Simulation summary

Formula	Symmetry	Method	Remark	Result
monoclinic V2W2Mo3	C2/m	r²SCAN	-	shear modulus 110 GPa; Young's modulus 289 GPa; Poisson ratio 0.32; density 12 g/cm³; hydrostatic bulk modulus 265 GPa; universal anisotropy index 0.33
monoclinic In5S7	C2/m	r²SCAN	-	unscreened plasma energy of free electrons 2.21 eV; least unscreened plasma energy over polarisations 0.46 eV; lowest plasmon 1.22 eV; interband onset 0.56 eV; width of clear window above plasmon 0.87 eV; sunlight absorbed by an opaque piece 71 %
orthorhombic Mg3Hf2Ni2	Cmmm	r²SCAN	metallic, and in good metals electrons carry most of the heat	bulk over shear modulus 1.68; longitudinal sound speed 4.31 km/s; transverse sound speed 2.48 km/s; mean sound speed 2.76 km/s; Debye temperature 309 K; minimum lattice thermal conductivity 0.73 W/(m K)
Mg3TiPt4	P4/mmm	r²SCAN	-	formation energy -0.93 eV/atom
tetragonal Rb3Hg2Cl2F5	I4/mmm	r2SCAN with spin–orbit coupling	-	valence spin splitting 0.00 meV; valence spin splitting coefficient α 0.00 eV Å; conduction spin splitting 0.00 meV; conduction spin splitting coefficient α 0.00 eV Å
NbCoZn	P-62m	r²SCAN	-	absorption of a small sphere in water (400 to 700 nm) 9.4 μm²/μm³; absorption of a small sphere in water (700 to 1350 nm) 3.2 μm²/μm³
C14H13ClO4	P-1	HSE	-	calculated band gap 3.80 eV
monoclinic C6H4N2O6	P21/c	r2SCAN with spin–orbit coupling	-	r2SCAN gap with the coupling 2.38 eV